{"compound": "Na3Sm2TmS6", "space_group": "C2/m", "method": "DFT (r2SCAN)", "distance to the next valence band [eV]": 0.00}
{"compound": "rhombohedral VB3", "space_group": "R-3m", "method": "DFT (r2SCAN)", "elastic constant (C11) [GPa]": 589, "elastic constant (C12) [GPa]": 90.5, "elastic constant (C13) [GPa]": 114, "elastic constant (C33) [GPa]": 685, "elastic constant (C44) [GPa]": 209, "elastic constant (C14) [GPa]": 0.4}